DFT results

Formula & Symmetry & Method & Remark & Calculated band-gap energy [eV] \\
\hline
monoclinic ThNdP$_{3}$Se & P2$_{1}$/m & r2SCAN & 4f levels left out & 0.07 \\
trigonal BaGeTeO$_{6}$ & P312 & HSE06 & - & 5.08 \\